Task: estimate the DFT-HSE06 result for Ti2Zn3Al3 [#47].
Answer: computed VBM–CBM gap 0.00 eV